First-principles data

r²SCAN with semicore states gives an O atom (bonded to 2 In and 1 Ga at 1.82 to 2.24 Å) in low-density amorphous InGaZnO4 (4.75 g/cm³) (sample 7, generated by quenching, no defect introduced) (remark: such values missed their lab check; a learned potential made the glass; the sign means little, as η is near 1) a C_Q(¹⁷O) of -5.30 MHz.
PBEsol predicts that indium-doped wurtzite GaN (16.7% of cation sites) ((0001)-oriented film at +3% biaxial strain, single Ga40In8N48 special quasirandom structure) (remark: not checked against measurements) has a lattice parameter a of 3.338 Å and a lattice constant c of 5.186 Å.
r²SCAN-D4/SMD//B3LYP-D4 predicts that the aqueous cleavage of the Ge-Ge bond of GeH(OH)2-GeH3 (a cluster model of germanium) by water (3 further explicit waters, in pure water, direct path with no adduct) (remark: this method missed its lab check; the change with temperature is unreliable; ωB97M-V's barriers for Ge and SiGe are far above those from measured etch rates) has a log10 of the pseudo-first-order Eyring rate constant per bond in s⁻¹ at 80 °C in pure water of -8.2 and a log10 of the pseudo-first-order Eyring rate constant per bond in s⁻¹ at 160 °C in pure water of -6.0.
PBEsol on rescaled r²SCAN geometries predicts that a free-standing 0.67 nm thick (111) film of Ta [Im-3m] (7 atomic layers) (remark: this method missed its lab check on elements' work functions) has a WF of 3.85 eV.
transition-state theory on HSE06-D3(BJ)//r²SCAN+rVV10 gives RuO4 adsorbed on a full inhibitor layer of 1,2,4-triazole (bound by triazole + NH2* → C2H2N3* + NH3; 3.4 per nm²) on amorphous Si3N4 surface with 4.3 NH2 nm⁻² and 4.3 NH nm⁻² (1.16 nm² periodic slab, gas held at 10 Pa) (remark: not checked against measurements; one patch of a glass that a learned potential made; the slab has a lower form; with estimated vibrations) a log10 of the fractional coverage of physisorbed or chemisorbed intact molecules in equilibrium with the gas at 250 °C, not counting reactions of -6.1.
r2SCAN predicts that an O atom (bonded to 2 In and 1 Zn; 2.94 Å from the defect) at interstitial H (charge -1; as H on metal; nearest metals Zn at 1.7 Å, In at 1.8 Å, In at 2.4 Å, In at 3.1 Å and Zn at 3.6 Å) in amorphous In-Ga-Zn oxide (In:Ga:Zn = 2:1:2) (remark: such values missed their lab check; a learned potential made the glass; usually not the lowest form at this charge) has a C_Q(¹⁷O) of 5.39 MHz and an EFG tensor asymmetry of 0.33.
PBEsol + Landauer transport predicts that Si substituting for Mo at the asymmetric 60° grain boundary (-9 3 4)/(-5 -1 20) in C11b MoSi2 (lowest arrangement found, 3.32 antisite atoms per nm²) (remark: the same calculation in r2SCAN missed its lab check on pure metals' clean boundaries; a lower structure may exist; sensitive to the cell, as the crystal has few channels) has an area-specific resistance of 22.1 fΩ m², a mean electron reflectivity seen from the (-9 3 4) grain of 73.4 %, a mean electron reflectivity seen from the (-5 -1 20) grain of 78.2 % and an areal Landauer conductance of 0.03427 ×10¹⁵ S/m².
transition-state theory on PBEsol predicts that a single Zn atom adsorbed on Si(111) with a monolayer of H (one atop each top-layer Si atom) (remark: the same calculation in r2SCAN+rVV10 missed its lab check on barriers; the prefactor is assumed, and may be tenfold off; only a scale, as the barrier is under 3 kT) has a hop frequency per pathway in the easiest direction at 25 °C of 2.7e+12 s⁻¹, a hop frequency per pathway in the easiest direction at 100 °C of 4e+12 s⁻¹, a hop frequency per pathway in the easiest direction at 250 °C of 6.8e+12 s⁻¹ and a hop frequency per pathway in the easiest direction at 400 °C of 9.8e+12 s⁻¹.
r²SCAN-D4//PBE0-D3(BJ) gives the gas-phase reaction SiH3(NH2) → SiH2 + NH3 (remark: not checked against measurements; the saddle lies below the separated products) a single-step barrier height in enthalpy at 298 K of 283.9 kJ mol⁻¹.
r²SCAN-D4//PBE0-D3(BJ) gives the gas-phase reaction GaCl2(OiPr) → GaCl2 + OiPr (remark: not checked against measurements) a bond strength as the dissociation enthalpy at T = 298 K of 342.3 kJ mol⁻¹.
optB88-vdW//rev-vdW-DF2 gives an adlayer of Me-amd on Sc/Si-terminated ScSi(010) (axes c < a < b) (1.6 nm² cell, Me-amd: N,N'-dimethylacetamidinate) (remark: not checked against measurements) an E_f/adsorbate (mean) at 0.6 per nm², gas references CH4, NH3 and H2 of 1.77 eV, an E_f/adsorbate (mean) at 1.3 per nm², gas references CH4, NH3 and H2 of 1.72 eV, an E_f/adsorbate (mean) at 1.9 per nm², gas references CH4, NH3 and H2 of 1.65 eV, an E_f/adsorbate (mean) at 2.5 per nm², gas references CH4, NH3 and H2 of 1.66 eV, an E_f/adsorbate (mean) at 3.1 per nm², gas references CH4, NH3 and H2 of 1.65 eV and an E_f/adsorbate (mean) at 3.8 per nm², gas references CH4, NH3 and H2 of 1.97 eV.
PBEsol on HSE06 geometries predicts that the model's 2 Si atoms bonded to three Si and one H in the Si in a stack of Hf0.5Zr0.5O2/SiO2 gate stack on Si(001) (remark: atoms' shifts narrowly missed their lab check; one small model of the interface; the frozen core made Si's shifts 12% too large in test molecules) has a mean initial-state Si 2p core-level shift (CLS), referenced to the average BE inside the Si of -0.12 eV, a lowest value of the initial-state Si 2p core-level shift (CLS) with the mean line inside the Si taken as zero of -0.21 eV and a maximum initial-state Si 2p core-level shift relative to the mean line inside the Si of -0.02 eV.